First-principles data

| compound | space group | method | permittivity at 633 nm (ε1) | permittivity at 633 nm (ε2) |
|---|---|---|---|---|
| Cr6MnFe | P4/mmm | r²SCAN | 14 | 25 |
| Y2NiAuGa4 | Amm2, #38 | r²SCAN | 2.2 | 23 |
| Cu5Al | Cmmm | r²SCAN | -13 | 3.6 |
| Au12Zn3In | P4/mmm, #123 | r²SCAN | -9.7 | 8.1 |